Within r²SCAN, an O atom (bonded to 2 In, 1 Ga and 1 Zn; to 2 In and 1 Ga without the defect; 3.44 Å from the defect) at an O vacancy (charge 0; the missing O was bonded to 3 In and 1 Ga; nearest metals In at 1.5 Å, In at 2.1 Å, Ga at 2.5 Å, In at 2.8 Å and Ga at 3.5 Å) in amorphous InGaZnO4 (remark: such values missed their lab check; a learned potential made the glass) is found to have a ¹⁷O quadrupolar coupling constant C_Q of 2.95 MHz and an electric-field-gradient (EFG) asymmetry η of 0.67.